- Sr2InBiO2Te3 (space group Cm): hybrid DFT (HSE06) mean distance from the In site to its first shell of neighbours 2.063 Å
- In5BN5P (space group Cm, #8): DFT (r2SCAN) (remark: doubtful: the result may have an error that comes from the set-up or the analysis) mean distance from the In site to its first shell of neighbours 2.215 Å